interfacial O-vacancy–NH complex at the monoclinic HfO2(001)/amorphous SiO2 interface, 0.2 Å into the monoclinic HfO2 from interface 1 by TASK (remark: one site in one model; involves a charge at which the stack's own anions bond to each other; the same calculation in HSE06 missed its lab check) => ε(+2/0) − E_VBM (monoclinic HfO2) 0.26 eV